Calculated properties

Formula, Case, Theory, Remark, Result
"thermal ALD of CoSi2 on Si-terminated CoSi2(111) from Co2(CO)8, then Si2Cl6, then H2", "doses: 10 Pa for 2 s then 100 Pa for 10 s then 100 Pa for 10 s, with 5 s purges", a mean-field microkinetic model on r2SCAN+rVV10//rev-vdW-DF2 (worse than guessing on published processes), "this model missed its lab check; growth from the precursor alone may be false; the model has no sink for the precursor's carbon, so any that stays limits growth; unlimited, CVD-like growth from an endless supply of gas, off the film's composition, with solid C favoured", net Co GPC at 200 °C 0.17 atoms/nm²; net Si GPC at 200 °C 0.0060 atoms/nm²; net Co GPC at 300 °C 46 atoms/nm²; net Co GPC at 400 °C 2600 atoms/nm²
"thermal ALD of Co on Co(0001) from CoCp(CO)2, then O3", "doses: 10 Pa for 2 s then 100 Pa for 10 s, with 5 s purges", a mean-field microkinetic model on RPBE//rev-vdW-DF2 (worse than guessing on published processes), "this model missed its lab check; the growth of metal is probably false, as such processes give oxides; the model has no sink for the precursor's carbon, so any that stays limits growth; no growth of Co, with solid Co3O4 favoured; that may be false, as this functional puts deposition too far uphill", net Co GPC at 100 °C 0.00 atoms/nm²; net Co GPC at 200 °C 0.00 atoms/nm²; net Co GPC at 300 °C 0.00 atoms/nm²